DFT results

Compound  Symmetry  Case  Functional  Remark  Result
bare Ge(111), with adatoms and rest atoms (2×2)  -  recoil ejection of Ge from the surface, kick along the outward normal to the Ge atom, which has 3 Ge-Ge bonds to the surface and lies 0.73 Å below the highest atom, 1.66 nm² cell at 0 K  r²SCAN molecular dynamics  this method missed its lab check on differences between elements' cohesive energies  recoil ejection threshold 5.92 eV; threshold recoil energy as a multiple of the removal energy without relaxation 1.11
alpha-Al₂O₃  R3̄c, #167  Ga substitutional on Al (Ga_Al), charge 0, atom: O with 3 Al at 1.85 to 1.97 Å and 1 Ga at 1.90 Å, 1.9 Å from the defect  r²SCAN ΔSCF  such values missed their lab check  ΔE_B(O 1s) relative to the perfect crystal 0.05 eV; initial-state term of ΔE_B(O 1s) (defective minus perfect crystal) 0.24 eV; final-state relaxation contribution to the O 1s BE shift from the perfect-lattice value -0.19 eV
N_O in low-density a-InGaZnO₄ (5.24 g/cm³)  -  average of 3 sites where the defect anion has 2 Ga and 1 Zn neighbors, Fermi level at the CBM, relative to ½N₂ and ½O₂  DFT-HSE06  a learned potential made the glass; not checked against measurements, and a related check on crystals missed  E_f (q = -1) 4.14 eV
GaF₃(011̄2), fivefold site  -  ligand transfer F* + Al(CH3)3 → CH3* + AlF(CH3)2, which hands CH3 to a top Ga atom (originally bonded to 5 F), in-plane supercell area: 2.01 nm2  HSE06-D3(BJ)//r²SCAN+rVV10  not checked against measurements  E_rxn, isolated reactants to isolated products -0.52 eV; reaction energy to the adsorbed products, referenced to the separated reactants, excluding desorption -2.30 eV; E_des(product) 1.78 eV
interfacial C at coincident Rh(111)/w-AlN(0001̄) (N-terminated)  -  Γ = 1/0.75 atoms/nm², 4:3 interface supercell, twisted by 30°, AlN lattice strained -0.1% and -0.1%  RPBE  the same calculation in r2SCAN missed its lab check; an idealized interface, with no sites tried inside the AlN; includes a transfer of charge that parted faces wouldn't have  free-surface minus interface segregation energy per solute atom (Rice-Wang, negative = embrittling), with the solute on the AlN fracture surface -1.79 eV
Si dangling bond (backed by two O and one Ge) near the interface of SiO2 on Ge(001)  -  1.1 Å into the amorphous SiO2 from interface 2, total charge 0, reaction: Si-H → bare Si + H in a nearby bond  DFT-r2SCAN  one path at one site in one model; a route with other bond changes is lower; only H's modes are counted, with one too many at the saddle; the same calculation in HSE06 missed its lab check  zero-point energy of the transition state minus that of the reactant state, with hydrogen -0.102 eV; zero-point energy contribution to the forward reaction barrier for deuterium -0.072 eV; zero-point energy correction to the reverse barrier for hydrogen -0.043 eV; ZPVE correction to the reverse reaction barrier with D -0.030 eV; zero-point energy correction to the reaction energy, with hydrogen -0.059 eV; zero-point vibrational energy (ZPVE) correction to the energy of reaction, deuterium case -0.042 eV
gaseous Co(OMe)⁺  -  quartet, cation of: methoxocobalt  ωB97X-D3(BJ)  -  R_Co–O 1.704 angstrom
the reaction Al(Me-amd)Cl2* → Al(Me-amd)Cl* + Cl* on Al/Rh-terminated RhAl(110)  -  Me-amd: N,N'-dimethylacetamidinate  optB88-vdW//rev-vdW-DF2  the same calculation in rev-vdW-DF2 missed its lab check  activation energy from the adsorbed reactant 0.10 eV; transition-state energy relative to the gas-phase reactant -1.76 eV